First-principles data

crystal, case, theory, remark, peak energy of the proposed pathway relative to the adsorbed products at infinite separation [eV]
H loss from Si2H6* to give SiH3SiH2* and H* on the Si-terminated (10-12) facet of NbSi2 already carrying 9.1 Cl adatoms per nm², simulation cell of 1.53 nm² in the surface plane, rev-vdW-DF2, "this method missed its lab check on clean surfaces' barriers; the surface itself rearranges; the layer rearranges into a lower form than its reference; the layer rearranges into a higher form than its reference, and a lower one may exist; an adsorbed state may be short-lived; the layer has a lower arrangement that the search missed; counts from the reactant's rearranged layer; the top may be too high, as its layer is in a higher form than the reactant's; the search may have missed a lower arrangement of the layer; may include a further rebuilding of the surface; the barrier may be far too high, as the top wasn't joined to the reactant; getting through the layer probably has a higher barrier; no saddle, as the path falls straight to the products", 0.92
reaction SiH3Cl* → SiH3* + Cl* on Ni-terminated δ-Ni2Si(100) (axes b < a < c) precovered with 5.7 CO per nm², simulation cell of 1.05 nm² in the surface plane, rev-vdW-DF2, "this method missed its lab check on clean surfaces' barriers; the layer rearranges into a higher form than its reference, and a lower one may exist; the barrier may be too high, as the path starts above the reactants' lowest state; no saddle was found on the path", 0.84